Calculations on rhombohedral PbS$_5$Sn$_4$ (space group R$\bar{3}$m) with GGA-PBEsol yield a softest optical mode frequency at q = 0 (negative if unstable) of 34.12 1/cm.

With GGA-PBEsol, we obtain for B20 PtAl (space group P213) (+1.5% shear strain between [110] and [001]) a softest optical mode frequency at q = 0 (negative if unstable) of 98.45 1/cm.

Calculations on tetragonal Ni$_2$Si$_2$Yb (space group I4/mmm) (biaxial ε$_∥$ = -0.75%, (100) plane) with MACE-MPA-0 (machine-learned potential) yield a softest optical mode frequency at q = 0 (negative if unstable) of 131.9 1/cm.

With GGA-PBEsol, we obtain for cubic antiperovskite Ca$_3$GeO (space group Pm$\bar{3}$m) (at 4 gigapascals) (remark: doubtful) a softest optical mode frequency at q = 0 (negative if unstable) of 120.1 1/cm.

Calculations on orthorhombic ordered AlAs$_{0.2}$Sb$_{0.8}$ (space group Imm2) (at 0.5 gigapascals) with r²SCAN yield a softest optical mode frequency at q = 0 (negative if unstable) of 58.80 1/cm, a κ$_l$,avg (300 K) of 37.22 W/m-K and a κ$_l$,avg (300 K, no isotope scattering) of 38.19 W/m-K.

With MACE-MPA-0 (machine-learned potential), we obtain for orthorhombic Al$_4$NiPdRu$_4$ (space group Amm2) (-1.5% strain applied along the [001] axis) a softest optical mode frequency at q = 0 (negative if unstable) of 29.78 1/cm.

With HISS, we obtain for AgTaCl6 (space group R-3) (at 0.5 GPa) a softest optical mode frequency at q = 0 (negative if unstable) of 41.69 1/cm.

With HSE, we obtain for tetragonal Al$_2$LaZn$_2$ (space group P4/mmm) (in the SrZn$_2$Al$_2$ lattice) a softest optical mode frequency at q = 0 (negative if unstable) of 111.8 1/cm.